1. La16PtIr15O48 (space group P-1): r²SCAN K0 200 GPa
2. Sc2In2N (space group R-3m): r²SCAN K0 91 GPa
3. fluor-topaz (Al2SiO4F2): r²SCAN K0 165 GPa; vs lab value: bulk modulus = 170.1 GPa (topaz, single crystal, 293 K, Reuss value from single-crystal elastic constants)
4. ordered Sn0.5Si0.5F3 (space group C2/c): r²SCAN+rVV10 K0 36 GPa
5. Zr2Ti3N6 (space group P-1): r²SCAN K0 234 GPa
6. Ca2YAu3 (space group Cmmm): r²SCAN K0 66 GPa
7. V2GeAs3 (space group C2/m): r²SCAN K0 108 GPa
8. CaMnCrO4 (space group Pc): r²SCAN+U K0 176 GPa